First-principles data

formula  space group  system  method  result
Hf₂N₂Ti  R-3m  applied [0001]–[1-100] shear of +1.12%  BEEF-vdW  strain energy per atom 0.632 meV per atom; σ_shear 1.316 GPa
Al₂In₃P₄Sb  R3m  (0001) plane strained biaxially by +4.5%, remaining dimensions unchanged  HSE06  strain energy per atom 46.82 meV per atom; mean biaxial stress (tension positive) 5.999 GPa
MgGeP2  I-42d  +2% biaxial strain in the (100) plane  PBEsol  strain energy per atom 4.936 meV per atom; mean biaxial stress (tension positive) 1.768 GPa
IrLiTe₂  P-3m1  applied [11-20]–[1-100] shear of +4.5%  LDA  strain energy per atom 6.486 meV per atom; σ_shear 2.174 GPa
LiPtScSn  F-43m  +1% biaxial strain parallel to (001)  PBEsol  strain energy per atom 1.498 meV per atom; mean biaxial stress (tension positive) 1.471 GPa
TaP  I41md  -1.2% uniaxial strain along [001]  vdW-DF2  strain energy per atom 1.485 meV per atom; uniaxial stress (+ tensile, − compressive) -2.201 GPa
monoclinic Ba₂BiO₆Ta  -  +2% uniaxial strain parallel to [001]  PBEsol  strain energy per atom 3.188 meV per atom; uniaxial stress (+ tensile, − compressive) 3.318 GPa
Al₃AsP₂  I-4m2  +0.5% biaxial strain parallel to (001)  r2SCAN  strain energy per atom 0.433 meV per atom; mean biaxial stress (tension positive) 0.657 GPa
AcBr₂I  Cmcm  +1% uniaxial strain parallel to [010]  r2SCAN  strain energy per atom 0.187 meV per atom; uniaxial stress (+ tensile, − compressive) 0.155 GPa
CdMgO₂  R-3m  (0001) plane strained biaxially by +2.4%, remaining dimensions unchanged  PET-OMAD-S (machine-learned potential)  strain energy per atom 12.53 meV per atom; mean biaxial stress (tension positive) 7.066 GPa
Hg2Zn3S2Te3  R3m  +1% biaxial strain in the (10-10) plane, other dimensions held  r2SCAN+rVV10  strain energy per atom 2.077 meV per atom; mean biaxial stress (tension positive) 1.217 GPa
L12-ordered Au₃Cu  -  applied [110]–[001] shear of +3.6%  PBEsol  strain energy per atom 1.685 meV per atom; σ_shear 1.506 GPa